[r2SCAN+U+rVV10] Rb2LiMnBr5 in #36: average Bader charge of Rb = 0.84 e, average Bader charge of Li = 0.89 e, average Bader charge of Mn = 1.36 e, average Bader charge of Br = -0.79 e
[HSE06] KAgF3 in Pnma: computed band gap = 2.02 eV